Computed values

Q: What does r2SCAN on r2SCAN+rVV10 geometries give for a Ru atom (in O3Ru; bonded to 3 O, and to Ge of the surface) of reacted RuO4 (split into O2Ru (on Ge and Si), O (on Si) and O (on Ge and Si)) on Si0.5Ge0.5(100) with Si–OH and Ge–H on every dimer, alternating sides along the dimer row (coverage 0.82 per nm²) (remark: one random arrangement of the alloy; other products may be lower; less sure, as electrons probably drifted into a level that the hole pulls down)?
A: The final-state partial charge on Ru from Bader analysis, including the charge of the core hole is 0.77 e and the increase in the adsorbate's Bader electron population with the core hole (an overestimate of the charge transfer) is 0.87.

Q: What does r2SCAN on r2SCAN+rVV10 geometries give for a Ru atom (bonded to 10 C) of intact adsorbed Ru(EtCp)2 on clean Cu2O(111) (coverage 0.81 per nm²) (remark: another termination may be more stable; the surface is metastable, as it has a lower form; less sure, as electrons probably drifted into a level that the hole pulls down)?
A: The final-state partial charge on Ru from Bader analysis, including the charge of the core hole is 0.36 e and the increase in the adsorbate's Bader electron population with the core hole (an overestimate of the charge transfer) is 0.24.

Task: estimate the r2SCAN on r2SCAN+rVV10 geometries result for a surface Ru atom (bonded to 3 H and 9 Ru, and to Si of the adsorbate; 0.2 Å above the adsorbate-free surface's top heavy atom) beside intact adsorbed SiH2 on Ru(0001), with a full layer of H in fcc hollows (coverage 0.99 per nm²) (remark: a bond of the surface opens).
Answer: Bader charge on Ru in the ground state 0.11 e and final-state partial charge on Ru from Bader analysis, including the charge of the core hole -0.19 e

Q: What does r2SCAN on r2SCAN+rVV10 geometries give for a Ru atom (in C8H10O2Ru; bonded to 6 C, and to 2 W of the surface) of the adsorbed product of the step Ru(dmbd)(CO)3 → Ru(dmbd)(CO)2* + CO* (dmbd = 2,3-dimethylbutadiene) on bare W(110) slab (coverage 0.88 per nm²) (remark: the product may have lower forms)?
A: The Bader charge on Ru in the ground state is 0.32 e, the final-state partial charge on Ru from Bader analysis, including the charge of the core hole is -0.03 e and the increase in the adsorbate's Bader electron population with the core hole (an overestimate of the charge transfer) is 1.01.